DFT results

Pt3Sn(111) deposited on rutile-structured GeO2(110) by r2SCAN+rVV10 → spacing 2.02 Å
Ni(111) deposited on Ti2N(110) by r2SCAN+rVV10 → spacing 1.48 Å
Mg(0001) on B-ended AlB2(10−14) (aluminium diboride structure) by r2SCAN+rVV10 → spacing 1.45 Å
Cr(110) deposited on Mg-terminated MgB2(0001) by r2SCAN+rVV10 → spacing 2.48 Å
Sb(0001) deposited on rock salt-structured TaN(110) by r2SCAN+rVV10 → spacing 2.46 Å
Pd(111) deposited on YTaO4(010) by r2SCAN+rVV10 → spacing 2.19 Å
Ta(110) deposited on baddeleyite-structured ZrO2(111) by r2SCAN+rVV10 → spacing 1.29 Å
Pd(001) deposited on Sr-terminated SrSnO3(010) by r2SCAN+rVV10 → spacing 2.34 Å